Simulation summary

[PBEsol] Rb2Li2SnO4 (C2/m): polycrystalline transverse sound velocity = 2.773 km/s, θD from the mean sound velocity = 385.8 K
[r2SCAN] monoclinic Ca2CoPt3 intermetallic (No. 12): polycrystalline transverse sound velocity = 2.256 km/s, θD from the mean sound velocity = 286.4 K
[PBEsol] MgMnPt2 (Pmmm): polycrystalline transverse sound velocity = 2.367 km/s, θD from the mean sound velocity = 321.2 K
[PBEsol] Ag2ZnSiS2Se2 (Fmm2): polycrystalline transverse sound velocity = 1.996 km/s, θD from the mean sound velocity = 239.6 K